DFT results

r²SCAN gives ScZr2NbC4 (P-1) an atomic volume of 12 A^3/atom. HSE predicts that Co9 Cr1 V2 (P4/mmm, #123) has an atomic volume of 10 A^3/atom.